Simulation summary

At the revPBE level, the (110) facet of B2 ScCu (space group Pm-3m) (4.6 Å slab) shows an average DOS within approximately ±0.2 eV of the Fermi level of 1.045 states/eV per atom.

At the DFT (PBE) level, the (111) facet of L12 Pd3Fe (space group Pm-3m) (4.5 Å slab) (remark: doubtful) shows an average DOS within approximately ±0.2 eV of the Fermi level of 1.055 states/eV per atom.

According to DFT (PBE), the (001) facet of Hf1 N2 Ti1 (space group Pmmn) (6.2 Å slab) has an average DOS within approximately ±0.2 eV of the Fermi level of 0.474 states/eV per atom.

At the DFT (PBE) level, the (001) facet of Co1 Fe4 (space group I4/mmm) (7.1 Å slab) shows an average DOS within approximately ±0.2 eV of the Fermi level of 1.203 states/eV per atom, a spin polarization around the Fermi energy of -74.62 % and a largest single-site spin moment (m_max) of 2.907 Bohr magnetons.

According to DFT (PBEsol), Co1 Ni1 Si2 (space group Pmc21) has an average DOS within approximately ±0.2 eV of the Fermi level of 0.331 states/eV per atom.

At the DFT (PBE) level, the (11-20) facet of hexagonal MoP (9.7 Å slab) shows an average DOS within approximately ±0.2 eV of the Fermi level of 0.900 states/eV per atom.

According to RPBE, the (001) surface of Nb4AlTe8 (space group F-43m) (16.9 Å film) has an average DOS within approximately ±0.2 eV of the Fermi level of 0.529 states/eV per atom.

At the DFT (r2SCAN) level, the (010) facet of Co1 Ge1 Ni1 Si1 (space group Pmc21) (5.8 Å slab) shows an average DOS within approximately ±0.2 eV of the Fermi level of 0.434 states/eV per atom.

According to revPBE, the (010) surface of TiAl2 (space group Cmmm) (6.1 Å film) has an average DOS within approximately ±0.2 eV of the Fermi level of 0.439 states/eV per atom.

At the DFT (PBEsol) level, the (110) facet of Mo1 Ni1 Si1 (space group F-43m) (3.9 Å slab) (remark: doubtful) shows an average DOS within approximately ±0.2 eV of the Fermi level of 0.677 states/eV per atom.

According to DFT (PBEsol), a (100)-oriented film of Ir1 W1 (ca. 11 Å thick, outermost iridium exchanged for nickel) has an average DOS within approximately ±0.2 eV of the Fermi level of 0.780 states/eV per atom.

According to DFT (r2SCAN), the (010) facet of Ag1 Al3 (space group P2/c) (11.5 Å slab) has an average DOS within approximately ±0.2 eV of the Fermi level of 0.342 states/eV per atom.

At the DFT (PBEsol) level, the (100) facet of B19 TiPt (6.9 Å slab) shows an average DOS within approximately ±0.2 eV of the Fermi level of 1.220 states/eV per atom.

At the DFT-LDA level, a (111)-oriented film of Pt3 Ti1 (ca. 9 Å thick, outermost platinum exchanged for iridium) shows an average DOS within approximately ±0.2 eV of the Fermi level of 0.840 states/eV per atom.

According to DFT (PBEsol), the (100) facet of Ge2 Mo1 Si4 W2 (space group Fmm2) (4.6 Å slab) has an average DOS within approximately ±0.2 eV of the Fermi level of 0.664 states/eV per atom.

At the DFT (PBEsol) level, the (010) facet of Ni2 Pd3 Pt1 Si3 (space group Amm2) (21.2 Å slab) shows an average DOS within approximately ±0.2 eV of the Fermi level of 0.272 states/eV per atom.